According to LAK on r2SCAN geometries, an O atom (bonded to 2 In, 1 Ga and 1 Zn; to 1 In, 1 Ga and 1 Zn without the defect; 3.52 Å from the defect) at an O vacancy holding two H (charge +2; as one H on metal and a hydroxyl; the missing O was bonded to 1 In, 1 Ga and 1 Zn; nearest metals In at 2.0 Å, Ga at 2.0 Å, Zn at 2.5 Å, Zn at 2.9 Å and Ga at 2.9 Å) in amorphous InGaZnO4 (cooled at 3 K/ps) (remark: such values missed their lab check; a learned potential made the glass) has a quadrupole coupling C_Q of ¹⁷O of 1.66 MHz.